{"compound": "Ir in place of one Ru atom in the top plane of the Ru(10-10) surface", "method": "BEEF-vdW on rescaled rev-vdW-DF2 geometries", "remark": "the same calculation in rev-vdW-DF2 missed its lab check on pure metals", "energy to replace one ruthenium atom with iridium using the elemental solids as reservoirs [eV]": -0.33, "ΔE_seg (this site minus the equivalent site at 4.6 Å depth) [eV]": -0.11}
{"compound": "Cu substituting for one Si atom in the top layer of Si/Ti-terminated TiSi(210)", "system": "axes b < c < a", "method": "RPBE on rescaled rev-vdW-DF2 geometries", "remark": "the same calculation in rev-vdW-DF2 missed its lab check on pure metals", "energy to replace one silicon atom with copper using the elemental solids as reservoirs [eV]": 1.91, "ΔE_seg (this site minus the equivalent site at 5.0 Å depth) [eV]": 0.64}
{"compound": "K on W's site in amorphous W2C", "system": "mean over sites", "method": "PBEsol on r2SCAN geometries", "remark": "not checked against measurements; a learned potential made the glass", "E_f of the substitutional defect relative to bulk K and bulk W [eV]": 4.00}
{"compound": "Ir_Si defect in the topmost plane of the Si-terminated (110) surface of Mo₃Si", "method": "r2SCAN+rVV10 on rescaled rev-vdW-DF2 geometries", "remark": "the same calculation in rev-vdW-DF2 missed its lab check on pure metals", "energy to replace one silicon atom with iridium using the elemental solids as reservoirs [eV]": 2.07, "ΔE_seg (this site minus the equivalent site at 3.2 Å depth) [eV]": 0.93}
{"compound": "B_Ta substitutional defect in amorphous Ta₄₀W₃₅Si₂₅", "system": "mean over sites", "method": "PBEsol on r2SCAN geometries", "remark": "not checked against measurements; a learned potential made the glass; only 2 sites gave a value", "E_f of the substitutional defect relative to bulk B and bulk Ta [eV]": 1.82}
{"compound": "single Pd-for-Si substitution 3.5 Å beneath the terminating Ni layer of δ-Ni₂Si(100)", "system": "axes b < a < c", "method": "BEEF-vdW on rescaled rev-vdW-DF2 geometries", "remark": "the same calculation in rev-vdW-DF2 missed its lab check on pure metals; the clean slab may be magnetic", "energy to replace one silicon atom with palladium using the elemental solids as reservoirs [eV]": 2.17}
{"compound": "Sn in place of one Ti atom 1.3 Å below the Si-terminated C49-TiSi2(021) surface", "system": "axes a < c < b, Sn relaxes off the site", "method": "r2SCAN+rVV10 on rescaled rev-vdW-DF2 geometries", "remark": "the same calculation in rev-vdW-DF2 missed its lab check on pure metals; the real surface would probably be partly covered by its own adatoms", "substitutional defect formation energy with chemical potentials from solid α-Sn and solid Ti [eV]": 2.52}
{"compound": "Zr_Mo defect 2.5 Å below the Mo(111) surface", "method": "BEEF-vdW on rescaled rev-vdW-DF2 geometries", "remark": "the same calculation in rev-vdW-DF2 missed its lab check on pure metals", "energy to replace one molybdenum atom with zirconium using the elemental solids as reservoirs [eV]": 0.19, "ΔE_seg (this site minus the equivalent site at 5.2 Å depth) [eV]": 0.12}
{"compound": "stepped Rh(211) with one Rh atom at a depth of 0.7 Å replaced by Mg", "method": "BEEF-vdW on rescaled rev-vdW-DF2 geometries", "remark": "the same calculation in rev-vdW-DF2 missed its lab check on pure metals", "energy to replace one rhodium atom with magnesium using the elemental solids as reservoirs [eV]": -1.50, "ΔE_seg (this site minus the equivalent site at 4.5 Å depth) [eV]": -0.81}
{"compound": "Rh_Cu defect 3.7 Å below the Cu(110) surface", "method": "r2SCAN+rVV10 on rescaled rev-vdW-DF2 geometries", "remark": "the same calculation in rev-vdW-DF2 missed its lab check on pure metals", "energy to replace one copper atom with rhodium using the elemental solids as reservoirs [eV]": -0.07}
{"compound": "NiSi(010) slab with one Ir atom substituted at the Si site 5.0 Å below its Ni/Si-terminated surface", "system": "axes b < a < c", "method": "rev-vdW-DF2", "remark": "this method missed its lab check on pure metals", "energy to replace one silicon atom with iridium using the elemental solids as reservoirs [eV]": 2.37}
{"compound": "Pd_Ta defect 0.8 Å beneath the Si-terminated (10-12) surface of TaSi₂", "method": "rev-vdW-DF2", "remark": "this method missed its lab check on pure metals", "energy to replace one tantalum atom with palladium using the elemental solids as reservoirs [eV]": 0.44, "ΔE_seg (this site minus the equivalent site at 4.2 Å depth) [eV]": -1.38}
{"compound": "Bi_Ru substitutional defect in amorphous Ru₅₀Ti₅₀", "system": "mean over sites", "method": "RPBE on r2SCAN geometries", "remark": "not checked against measurements; a learned potential made the glass", "E_f of the substitutional defect relative to bulk Bi and bulk Ru [eV]": 1.45}
{"compound": "Rh in place of one Si atom 0.4 Å below the Si-terminated NbSi2(10-12) surface", "method": "BEEF-vdW on rescaled rev-vdW-DF2 geometries", "remark": "the same calculation in rev-vdW-DF2 missed its lab check on pure metals", "energy to replace one silicon atom with rhodium using the elemental solids as reservoirs [eV]": 0.58, "ΔE_seg (this site minus the equivalent site at 4.1 Å depth) [eV]": -0.81}
{"compound": "Ti₅Si₃(0001) slab with one Pt atom substituted at the Si site 2.6 Å below its Si/Ti-terminated surface", "method": "BEEF-vdW on rescaled rev-vdW-DF2 geometries", "remark": "the same calculation in rev-vdW-DF2 missed its lab check on pure metals", "energy to replace one silicon atom with platinum using the elemental solids as reservoirs [eV]": 0.34, "ΔE_seg (this site minus the equivalent site at 5.1 Å depth) [eV]": -0.30}
{"compound": "Zn_Ta substitutional defect in amorphous Ta₇₅Si₂₅", "system": "mean over sites", "method": "r²SCAN", "remark": "not checked against measurements; a learned potential made the glass", "E_f of the substitutional defect relative to bulk Zn and bulk Ta [eV]": 0.49}